DFT results

When Cl₆TiV (R3̄, rhombohedral) is calculated with r²SCAN+U, the crystal density is 2.91 g cm⁻³ and the decomposition energy (negative if stable) is 76 meV/atom.